tetragonal Cu$_{3}$ZnTe$_{4}$(110) surface (No. 121)
functional: r2SCAN+rVV10
workfunction: 5.06 eV

tetragonal Mn$_{4}$CuGe(103) surface (No. 123)
functional: r2SCAN
workfunction: 4.33 eV